Q: What does SOGGA give for Au3Ir (I4/mmm, no. 139) (on the lattice of IrPt3)?
A: The in-plane ρ0 × λ (⊥ c) is 7.681 10⁻¹⁶ Ω m² and the ρ0λ along c is 9.715 10⁻¹⁶ Ω m².

Q: What does DFT (PBEsol) give for BIr (P4/nmm, no. 129)?
A: The in-plane ρ0 × λ (⊥ c) is 9.182 10⁻¹⁶ Ω m² and the ρ0λ along c is 21.16 10⁻¹⁶ Ω m².

Task: estimate the DFT (PBEsol) result for Y2Sb (P4/nmm).
Answer: in-plane ρ0 × λ (⊥ c) 14.51 10⁻¹⁶ Ω m², ρ0λ along c 71.67 10⁻¹⁶ Ω m², Poisson's ratio from the Hill-averaged bulk and shear moduli 0.256, polycrystalline longitudinal elastic wave velocity vl 4.425 km/s, polycrystalline transverse sound velocity 2.533 km/s and Debye temperature derived from elastic moduli 278.6 K

Q: What does DFT (r2SCAN) give for AgHfPt2 (I4/mmm, no. 139)?
A: The in-plane ρ0 × λ (⊥ c) is 20.48 10⁻¹⁶ Ω m² and the ρ0λ along c is 9.631 10⁻¹⁶ Ω m².

Q: What does DFT (PBEsol) give for LaN2Ti (P4/mmm, no. 123)?
A: The in-plane ρ0 × λ (⊥ c) is 27.18 10⁻¹⁶ Ω m² and the ρ0λ along c is 12.38 10⁻¹⁶ Ω m².

Q: What does DFT (PBEsol) give for AlMo2Ru3 (P4/mmm, no. 123)?
A: The in-plane ρ0 × λ (⊥ c) is 5.117 10⁻¹⁶ Ω m², the ρ0λ along c is 11.97 10⁻¹⁶ Ω m², the Poisson's ratio from the Hill-averaged bulk and shear moduli is 0.314, the polycrystalline longitudinal elastic wave velocity vl is 6.414 km/s, the polycrystalline transverse sound velocity is 3.339 km/s and the Debye temperature derived from elastic moduli is 461.7 K.

Task: estimate the DFT (PBEsol) result for Cu3IrMg2 (R-3m, no. 166).
Answer: in-plane ρ0 × λ (⊥ c) 11.47 10⁻¹⁶ Ω m², ρ0λ along c 13.96 10⁻¹⁶ Ω m², Poisson's ratio from the Hill-averaged bulk and shear moduli 0.316, polycrystalline longitudinal elastic wave velocity vl 4.970 km/s, polycrystalline transverse sound velocity 2.579 km/s and Debye temperature derived from elastic moduli 353.7 K

Q: What does DFT (r2SCAN) give for NbPdS2 (P-6m2, no. 187)?
A: The in-plane ρ0 × λ (⊥ c) is 16.67 10⁻¹⁶ Ω m² and the ρ0λ along c is 23.19 10⁻¹⁶ Ω m².

Task: estimate the DFT (PBEsol) result for Ba2P (I4_1/amd, no. 141).
Answer: in-plane ρ0 × λ (⊥ c) 33.74 10⁻¹⁶ Ω m², ρ0λ along c 51.08 10⁻¹⁶ Ω m², Poisson's ratio from the Hill-averaged bulk and shear moduli 0.252, polycrystalline longitudinal elastic wave velocity vl 2.961 km/s, polycrystalline transverse sound velocity 1.706 km/s and Debye temperature derived from elastic moduli 157.4 K

Task: estimate the DFT (r2SCAN) result for TiIr2Al (I4/mmm).
Answer: in-plane ρ0 × λ (⊥ c) 225.9 10⁻¹⁶ Ω m² and ρ0λ along c 5.585 10⁻¹⁶ Ω m²

Q: What does DFT (PBEsol) give for CuGe2NiY (I-4m2, no. 119)?
A: The in-plane ρ0 × λ (⊥ c) is 15.28 10⁻¹⁶ Ω m², the ρ0λ along c is 8.439 10⁻¹⁶ Ω m², the Poisson's ratio from the Hill-averaged bulk and shear moduli is 0.302, the polycrystalline longitudinal elastic wave velocity vl is 5.179 km/s, the polycrystalline transverse sound velocity is 2.758 km/s and the Debye temperature derived from elastic moduli is 364.5 K.

Task: estimate the DFT (PBEsol) result for HfN3NbTi (I4mm, no. 107).
Answer: in-plane ρ0 × λ (⊥ c) 5.354 10⁻¹⁶ Ω m², ρ0λ along c 23.47 10⁻¹⁶ Ω m², Poisson's ratio from the Hill-averaged bulk and shear moduli 0.266, polycrystalline longitudinal elastic wave velocity vl 7.195 km/s, polycrystalline transverse sound velocity 4.064 km/s and Debye temperature derived from elastic moduli 614.0 K

Task: estimate the DFT (PBEsol) result for RhTa5 (P4/mmm, no. 123).
Answer: in-plane ρ0 × λ (⊥ c) 7.057 10⁻¹⁶ Ω m², ρ0λ along c 16.92 10⁻¹⁶ Ω m², Poisson's ratio from the Hill-averaged bulk and shear moduli 0.366, polycrystalline longitudinal elastic wave velocity vl 4.367 km/s, polycrystalline transverse sound velocity 2.009 km/s and Debye temperature derived from elastic moduli 262.5 K

Q: What does DFT (PBEsol) give for MgScTi (P3m1, no. 156) (on the lattice of MgScZr)?
A: The in-plane ρ0 × λ (⊥ c) is 17.49 10⁻¹⁶ Ω m² and the ρ0λ along c is 35.56 10⁻¹⁶ Ω m².

Q: What does DFT (r2SCAN) give for NbPt (P4/nmm, no. 129) (on the lattice of WPt)?
A: The in-plane ρ0 × λ (⊥ c) is 7.765 10⁻¹⁶ Ω m² and the ρ0λ along c is 12.51 10⁻¹⁶ Ω m².

Q: What does DFT (r2SCAN) give for GeNi3 (I4/mmm, no. 139)?
A: The in-plane ρ0 × λ (⊥ c) is 11.80 10⁻¹⁶ Ω m² and the ρ0λ along c is 5.557 10⁻¹⁶ Ω m².